When HgGaTeI3 [P1] is calculated with r2SCAN+rVV10, the magnetic moment per atom is 0.00 μ_B/atom.
When CaYNiF7 [P2_1/m] is calculated with r2SCAN+U, the magnetic moment per atom is 0.00 μ_B/atom.
When Y2Cu3As4 [R-3m] is calculated with r2SCAN+rVV10, the magnetic moment per atom is 0.00 μ_B/atom.
We ran r2SCAN+rVV10 on Ga2GeSb [I4/mmm] and found that its magnetic moment per atom is 0.00 μ_B/atom.
We ran r2SCAN+rVV10 on YMg2O2(PO4) [C2] and found that its magnetic moment per atom is 0.00 μ_B/atom.
When LaAu2Pb2 [P4/nmm] is calculated with DFT (r2SCAN), the magnetic moment per atom is 0.00 μ_B/atom.
When Ga2AlB3 [P6_3/mmc] is calculated with DFT (r2SCAN), the magnetic moment per atom is 0.00 μ_B/atom.
When NiPd6B [R-3] is calculated with DFT (r2SCAN) (remark: the magnetic order is undecided), the magnetic moment per atom is 0.15 μ_B/atom.
When Cs2CuInCl6 [Fm-3m] is calculated with HSEsol, the magnetic moment per atom is 0.00 μ_B/atom.
When BaRu2O7 [Ama2] is calculated with DFT (r2SCAN) (remark: the magnetic order is undecided), the magnetic moment per atom is 0.20 μ_B/atom.
When W5Mo [Cmmm] is calculated with DFT (r2SCAN), the magnetic moment per atom is 0.00 μ_B/atom.
When ScAlNb2Te6 [P3m1] is calculated with r2SCAN+rVV10, the magnetic moment per atom is 0.03 μ_B/atom.
When LaSmSiO5 [C2/m] is calculated with DFT (r2SCAN) (remark: 4f moments left out), the magnetic moment per atom is 0.00 μ_B/atom.
We ran DFT (r2SCAN) on YCo3Cu2 [P6/mmm] and found that its magnetic moment per atom is 0.00 μ_B/atom.
When LiAlW2N4 [P-3m1] is calculated with DFT (r2SCAN), the magnetic moment per atom is 0.00 μ_B/atom.
When MnIrB [Pnma] is calculated with DFT (r2SCAN), the magnetic moment per atom is 0.00 μ_B/atom.
We ran r2SCAN+U on LiV2O5 [Pnma] and found that its magnetic moment per atom is 0.00 μ_B/atom.
When NbAl2C3 [P-3m1] is calculated with r2SCAN+rVV10, the magnetic moment per atom is 0.00 μ_B/atom.
When Cu2Fe2WS5 [P-1] is calculated with r2SCAN+rVV10, the magnetic moment per atom is 0.01 μ_B/atom.
We ran DFT (r2SCAN) on TiMn7Ni8Sb8 [F-43m] and found that its magnetic moment per atom is 1.21 μ_B/atom.
We ran HSE06+D3 on Fe2HfSe4 [C2/c] and found that its magnetic moment per atom is 0.00 μ_B/atom.
When NiZrSnO6 [P-1] is calculated with r2SCAN+U+rVV10, the magnetic moment per atom is 0.00 μ_B/atom.
When K2Na6Bi2O4Te3 [P-1] is calculated with r2SCAN+rVV10, the magnetic moment per atom is 0.00 μ_B/atom.
We ran DFT (r2SCAN) on Fe3RhAl4 [P4/mmm] and found that its magnetic moment per atom is 0.00 μ_B/atom.
When Mo2Sb3P2 [C2/m] is calculated with r2SCAN+rVV10, the magnetic moment per atom is 0.00 μ_B/atom.
We ran DFT (r2SCAN) on Cu2PtRuO5 [P2/m] and found that its magnetic moment per atom is 0.06 μ_B/atom.
When Mo4Tc6O27 [P-3m1] is calculated with r2SCAN+U, the magnetic moment per atom is 0.07 μ_B/atom.
When Nb3Ag5 [P4/nmm] is calculated with DFT (r2SCAN), the magnetic moment per atom is 0.00 μ_B/atom.
When Nb2MnCoSi2 [Pmc21] is calculated with DFT (r2SCAN), the magnetic moment per atom is 0.00 μ_B/atom.
When In2VAsSe6 [P21/m] is calculated with r2SCAN+rVV10 (remark: the magnetic order is undecided), the magnetic moment per atom is 0.20 μ_B/atom.
When PtAu2CrO6 [Cmmm] is calculated with r2SCAN+U, the magnetic moment per atom is 0.07 μ_B/atom.
When Cs5NiPt3 [P-62m] is calculated with DFT (r2SCAN) (remark: the magnetic order is undecided), the magnetic moment per atom is 0.00 μ_B/atom.